[r2SCAN+rVV10 on rev-vdW-DF2 geometries] pristine (111) facet of Rh, ordered monolayer of the carboxylic acid C12H25NO2 (R-COOH → RCOO* + ½ H2, R = 11-aminoundecyl), Γ = 4.02 molecules nm⁻², 1/cell (remark: not checked against measurements): reaction energy per molecule (from the uncoated surface and the gas, negative if favourable) = -2.04 eV, work function of the uncoated surface = 5.24 eV
[BEEF-vdW on rev-vdW-DF2 geometries] pristine (110) facet of Cu, ordered monolayer of the carboxylic acid C13H26O2 (R-COOH → RCOO* + ½ H2, R = dodecyl), Γ = 5.58 molecules nm⁻², 1/cell (remark: not checked against measurements; a thicker slab binds a little more weakly): reaction energy per molecule (from the uncoated surface and the gas, negative if favourable) = -1.41 eV
[BEEF-vdW on rev-vdW-DF2 geometries] pristine (111) facet of Al, ordered monolayer of the thiol C6HF5S (R-SH → RS* + ½ H2, R = pentafluorophenyl), Γ = 3.63 molecules nm⁻², 2/cell (remark: not checked against measurements; a thicker slab binds a little more weakly): reaction energy per molecule (from the uncoated surface and the gas, negative if favourable) = -1.28 eV
[optB88-vdW on rev-vdW-DF2 geometries] bare Ir(111), ordered monolayer of the thiol C12H23F3S (R-SH → RS* + ½ H2, R = 12,12,12-trifluorododecyl), 4.49 molecules per nm², 2 per cell (remark: not checked against measurements; a thicker slab probably binds a little more strongly): reaction energy per molecule (from the uncoated surface and the gas, negative if favourable) = -3.06 eV
[r2SCAN+rVV10 on rev-vdW-DF2 geometries] bare Ag(111), ordered monolayer of the phosphonic acid C7H9O3P (R-PO(OH)2 → RPO3H* + ½ H2, R = benzyl), 3.97 molecules per nm², 2 per cell (remark: not checked against measurements): reaction energy per molecule (from the uncoated surface and the gas, negative if favourable) = -1.76 eV, work function of the uncoated surface = 4.55 eV
[r2SCAN+rVV10 on rev-vdW-DF2 geometries] bare rutile SnO2(110), ordered monolayer of the carboxylic acid C12H22O2 (R-COOH → RCOO* + H*, R = undec-10-enyl, H* on a surface anion), Γ = 4.66 molecules nm⁻², 2/cell (remark: not checked against measurements; sensitive to the slab's thickness; not every molecule is bonded to the surface; protons moved, so the layer isn't quite the equation's product): reaction energy per molecule (from the uncoated surface and the gas, negative if favourable) = -2.86 eV
[rev-vdW-DF2] pristine (10-10) face of AlN, ordered monolayer of the sulfonic acid C6H6O3S (R-SO3H → RSO3* + H*, R = phenyl, H* on a surface anion), Γ = 4.32 molecules nm⁻², 2/cell (remark: not checked against measurements): reaction energy per molecule (from the uncoated surface and the gas, negative if favourable) = -4.58 eV, reaction energy per area (from the uncoated surface and the gas, negative if favourable) = -19.8 eV/nm²
[r2SCAN+rVV10 on rev-vdW-DF2 geometries] pristine (110) facet of Ta, ordered monolayer of the alkyne C14H26 (R-C≡CH → RCC* + ½ H2, R = dodecyl), Γ = 3.72 molecules nm⁻², 2/cell (remark: not checked against measurements): reaction energy per molecule (from the uncoated surface and the gas, negative if favourable) = -5.39 eV, work function of the uncoated surface = 5.01 eV
[BEEF-vdW on rev-vdW-DF2 geometries] pristine (111) facet of Ni, ordered monolayer of the phosphonic acid C12H11O3P (R-PO(OH)2 → RPO3H* + ½ H2, R = biphenyl-4-yl), Γ = 3.21 molecules nm⁻², 1/cell (remark: not checked against measurements): reaction energy per molecule (from the uncoated surface and the gas, negative if favourable) = -1.52 eV, work function of the uncoated surface = 5.28 eV
[rev-vdW-DF2] pristine (10-10) face of GaN, ordered monolayer of the phosphonic acid C18H39O3P (R-PO(OH)2 → RPO3H* + H*, R = octadecyl, H* on a surface anion), Γ = 4.06 molecules nm⁻², 2/cell (remark: not checked against measurements; protons moved, so the layer isn't quite the equation's product): reaction energy per molecule (from the uncoated surface and the gas, negative if favourable) = -5.63 eV, reaction energy per area (from the uncoated surface and the gas, negative if favourable) = -22.8 eV/nm²
[BEEF-vdW on rev-vdW-DF2 geometries] bare α-Al2O3(1-102), ordered monolayer of the sulfonic acid C4H10O3S (R-SO3H → RSO3* + H*, R = butyl, H* on a surface anion), 4.11 molecules per nm², 1 per cell (remark: not checked against measurements): reaction energy per molecule (from the uncoated surface and the gas, negative if favourable) = -3.20 eV
[rev-vdW-DF2] bare NiAl(110), ordered monolayer of the phosphonic acid C11H25O4P (R-PO(OH)2 → RPO3H* + ½ H2, R = 11-hydroxyundecyl), 4.33 molecules per nm², 1 per cell (remark: not checked against measurements): reaction energy per molecule (from the uncoated surface and the gas, negative if favourable) = -3.29 eV, reaction energy per area (from the uncoated surface and the gas, negative if favourable) = -14.3 eV/nm², work function of the uncoated surface = 4.95 eV
[optB88-vdW on rev-vdW-DF2 geometries] hydroxylated m-HfO2(-111) with 2.3 μ1-OH and 2.3 bridging OH per nm², ordered monolayer of the aminosilane C10H17NSi (O-H* + R-SiMe2(NMe2) → O-SiMe2R* + HNMe2, R = phenyl), Γ = 2.29 molecules nm⁻², 1/cell (remark: not checked against measurements): reaction energy per molecule (from the uncoated surface and the gas, negative if favourable) = -1.42 eV
[BEEF-vdW on rev-vdW-DF2 geometries] H/Si(110) (1 ML, on-top sites), ordered monolayer of the alkyne C14H26 (Si-H* + R-C≡CH → Si-CH=CHR*, R = dodecyl), Γ = 4.79 molecules nm⁻², 2/cell (remark: not checked against measurements): reaction energy per molecule (from the uncoated surface and the gas, negative if favourable) = -2.49 eV
[BEEF-vdW on rev-vdW-DF2 geometries] bare W(110), ordered monolayer of the thiol C18H38S (R-SH → RS* + ½ H2, R = octadecyl), 3.54 molecules per nm², 1 per cell (remark: not checked against measurements): reaction energy per molecule (from the uncoated surface and the gas, negative if favourable) = -3.28 eV, work function of the uncoated surface = 5.06 eV
[BEEF-vdW on rev-vdW-DF2 geometries] clean θ-TaN(0001) (Ta-terminated), ordered monolayer of the carboxylic acid C9H18O2 (R-COOH → RCOO* + ½ H2, R = octyl), Γ = 5.38 molecules nm⁻², 2/cell (remark: not checked against measurements; the uncoated surface has a lower, rebuilt form; a carboxylate has bent over, and binds through its carbon too): reaction energy per molecule (from the uncoated surface and the gas, negative if favourable) = -2.64 eV
[rev-vdW-DF2] 4H-SiC(0001), with one OH on each top Si atom, ordered monolayer of the silanetriol C4H12O3Si (O-H* + R-Si(OH)3 → O-Si(OH)2R* + H2O, R = butyl), 4.88 molecules per nm², 2 per cell (remark: not checked against measurements; on the hexagonally stacked one of this polytype's two terraces; the silanes aren't cross-linked): reaction energy per molecule (from the uncoated surface and the gas, negative if favourable) = -0.11 eV, reaction energy per area (from the uncoated surface and the gas, negative if favourable) = -0.5 eV/nm²
[optB88-vdW on rev-vdW-DF2 geometries] clean anatase TiO2(101) surface, ordered monolayer of the phosphonic acid C11H23O3P (R-PO(OH)2 → RPO3H* + H*, R = undec-10-enyl, H* on a surface anion), Γ = 5.17 molecules nm⁻², 2/cell (remark: not checked against measurements; protons moved, so the layer isn't quite the equation's product): reaction energy per molecule (from the uncoated surface and the gas, negative if favourable) = -3.16 eV